Computed values

- Sb2STeI2 (Pmn21): PET-MAD-S 1.6+D3(BJ) (machine-learned potential) compression modulus 20 GPa
- TiPtSi (titanium platinum silicide) (F-43m): MACE-MPA-0 (machine-learned potential) cell volume per atom 17.1 Å^3/atom
- intermetallic NbCoPtAl (Pmmm): MACE-MPA-0 (machine-learned potential) formation enthalpy -0.46 eV atom⁻¹
- WS2, sheet, two layers, parallel, S over S: optB88-vdW E_vac − E_CBM 4.10 eV
- SnSTe, sheet: r2SCAN+rVV10 (remark: doubtful) electron work function 5.69 eV
- CdZnO2 (P4/mmm): LDA cell volume per atom 11.2 Å^3/atom
- Cd2Zn2S3Te (Pmm2): PBE+D3(BJ) (remark: doubtful: it includes the strain energy of another functional's geometry) formation enthalpy -0.61 eV atom⁻¹
- ZrTiSi2 (zirconium titanium silicide) (P2_1/m): PBEsol density of states N(E) averaged over approximately E_F ± 0.4 eV 0.371 states/eV per atom
- V2CAs (P63/mmc): PET-OMAD-S (machine-learned potential) cell volume per atom 11.5 Å^3/atom
- ZrSnSe2S2 (P2/m), 2 + 2 superlattice: r2SCAN+rVV10 (remark: doubtful: it includes the strain energy of another functional's geometry) formation enthalpy -1.05 eV atom⁻¹
- IrPtCo2Si4 (iridium platinum cobalt silicide) (Pm), 1 + 1 superlattice: MACE-MPA-0 (machine-learned potential) cell volume per atom 13.3 Å^3/atom
- CoPd (P-6m2), 1 + 1 superlattice: PBEsol ρ × λ parallel to the c axis 7.887 10⁻¹⁶ Ω m²
- Li2CuHgSb2 (lithium copper mercury antimonide) (P3m1), 4 + 4 superlattice: PBEsol density of states N(E) averaged over approximately E_F ± 0.4 eV 0.301 states/eV per atom
- Ag2AuAs (silver gold arsenide) (Cmcm): r2SCAN density of states N(E) averaged over approximately E_F ± 0.4 eV 0.104 states/eV per atom
- SnS2 (tin sulfide), sheet, two layers, parallel, S over a deeper S: HSE06 theoretical direct band gap 2.568 eV
- NbWSe4 (niobium tungsten selenide) (P-6m2): r2SCAN+rVV10 density of states N(E) averaged over approximately E_F ± 0.4 eV 0.375 states/eV per atom